Ta₃NbTe₈ [R3̄m] | rVV10 | lowest zone-centre optic mode frequency (negative when imaginary): 52.75 cm^-1